| compound | measured | theory | density [g/cm³] | mean distance to the nearest neighbour [Å] | lattice constant a [Å] | mean distance from the Hf site to its 6 nearest neighbours [Å] |
|---|---|---|---|---|---|---|
| cubic perovskite strontium hafnium oxide | a = 4.08 Å (E2_1 (perovskite type), listed as cubic, diffraction); SrHfO3 (orthorhombic perovskite, Pnma): density 7.6 g/cm³ | GGA-PBEsol | 7.607 | 2.216 | 4.093 | 2.046 |